Task: estimate the SOGGA11 result for a neutral Cd vacancy (site 1 of 2) in Cd2Zn3S5 (space group Cm) (30-atom cell, from the pure elements) (remark: doubtful: it includes the strain energy of another functional's geometry).
Answer: defect formation energy 3.46 eV

Q: What does rigid-ion Morse (force field) give for the (010) surface of TiSiO4 (space group Cmmm) (12.6 Å film)?
A: The surface energy is 1.69 J/m².

Q: What does DFT-PBEsol give for the point defect O_N (next to 1 In, 3 Sc and 2 Y) in Y2Sc3In3N8 (space group Cmm2) (1 in 16)?
A: The calculated widest gap near the Fermi level is 1.330 eV and the calculated gap between filled and empty levels is 0.000 eV.

Q: What does DFT-r2SCAN give for Pt2CuAl3 (space group P-4m2)?
A: The lattice constant a is 4.155 Å and the lattice constant c is 11.65 Å.

Task: estimate the DFT-r2SCAN result for the point defect Ag_Cu (next to 6 Co, 2 Cu and 4 Pt) in Co3Pt2Cu3 (space group Pmmm) (1 in 12).
Answer: density of states within about 0.4 eV of the Fermi level 0.500 states/eV per atom, spin polarisation near the Fermi level -52.50 %, net spin moment of the cell 26.98 μB and largest spin moment on one atom 2.133 μB

Task: estimate the DFT-HSE06 result for the point defect S_I in MgH4O2I2 (space group C2/m) (1 in 6).
Answer: calculated widest gap near the Fermi level 3.009 eV, calculated gap between filled and empty levels 1.641 eV, net spin moment of the cell 1 μB and largest spin moment on one atom 0.711 μB

Task: estimate the DFT-r2SCAN result for ScRu4Sn3 (space group I4/mmm) (remark: doubtful).
Answer: density of states within about 0.4 eV of the Fermi level 0.257 states/eV per atom

Q: What does rev-vdW-DF2 give for the TaW5Mo4(110) surface (space group P4/mmm) (8.9 Å film)?
A: The work function is 4.93 eV.

Q: What does DFT-HSE06 give for the SrCa2Ga2(100) surface (space group I4/mmm) (14.5 Å film)?
A: The work function is 2.74 eV.

Task: estimate the HSE03 result for the BaAu3Si(11-20) surface (space group R3m) (13.5 Å film) (remark: doubtful: the cells may differ in a second way, such as a distortion that only some of them made, so their differences needn't come from the stated change).
Answer: work function 3.71 eV

Q: What does TPSSh give for CaMn2SnO6 (space group R3) (remark: doubtful)?
A: The calculated widest gap near the Fermi level is 0.979 eV.

Q: What does DFT-HSE06 give for Cs3IrF6 (space group C2/m)?
A: The calculated smallest direct gap is 4.545 eV.